First-principles data

Within r²SCAN+rVV10, LiMnO4·3H2O in P63mc is found to have an electron effective mass of 16.00 m_e.
Within r²SCAN+rVV10, Hg4SiSe6 in Cc is found to have an electron effective mass of 0.09 m_e.
Ca4Sb3 in Pbam was studied in r²SCAN+rVV10, where its electron effective mass equals 0.48 m_e.
Ba4ZrOs3O12 in R-3m was studied in r²SCAN, where its electron effective mass equals 5.20 m_e.
Cs3NaCr2Br9 in P-3m1 was studied in r²SCAN+U+rVV10, where its electron effective mass equals 0.50 m_e.
Within r²SCAN+rVV10, Rb2LiAsS4 in Fddd is found to have an electron effective mass of 3.00 m_e.
Cs3AcU2Se6 in C2/m was studied in r²SCAN+rVV10, where its electron effective mass equals 0.42 m_e.
Within r²SCAN+rVV10, NpH2Br in R-3m is found to have an electron effective mass of 8.90 m_e.